## Pt2Si in I4/mmm, +2% uniaxial strain along [110]
HSE06 results
DOS within ~0.2 eV of E$_F$: 0.223 states/eV per atom
Fermi velocity averaged over the Fermi surface: 11.66 10⁵ m/s
strain-induced change in total energy: 7.206 meV atom⁻¹
σ$_{uniaxial}$ (tensile > 0): 7.148 GPa

## Ba$_4$Ga$_3$Pb in Pmm2, constrained to the Ba$_4$Ga$_3$Ge lattice
WC results
DOS within ~0.2 eV of E$_F$: 0.983 states/eV per atom

## Zr$_2$Ti$_2$Ge$_3$ in C2/m
LDA results
DOS within ~0.2 eV of E$_F$: 0.658 states/eV per atom

## CoIrGeSi3 in R3m
LDA results
DOS within ~0.2 eV of E$_F$: 0.342 states/eV per atom

## Ni5CdP in P4/mmm, on the lattice of Ni5InP
PBEsol results
DOS within ~0.2 eV of E$_F$: 0.846 states/eV per atom
shear modulus (VRH average): 69.74 GPa
modulus of elasticity (Hill average): 185.8 GPa
stiffness matrix element C11: 254.8 GPa
stiffness matrix element C12: 165.2 GPa
stiffness matrix element C13: 138.8 GPa

## Al$_2$TaC$_2$ in Immm
HSE06 results
DOS within ~0.2 eV of E$_F$: 0.246 states/eV per atom

## CuAg$_7$ in Fm-3m, -1% equibiaxial strain in (100)
r2SCAN results
DOS within ~0.2 eV of E$_F$: 0.261 states/eV per atom
strain-induced change in total energy: 2.006 meV atom⁻¹
mean in-plane normal stress in the tension-positive convention: -1.895 GPa

## PtZn3 in I4/mmm
HSE12 results
DOS within ~0.2 eV of E$_F$: 0.170 states/eV per atom
Fermi velocity averaged over the Fermi surface: 12.37 10⁵ m/s
shear modulus (VRH average): 58.36 GPa
modulus of elasticity (Hill average): 153.6 GPa
stiffness matrix element C11: 182.1 GPa
stiffness matrix element C12: 144.7 GPa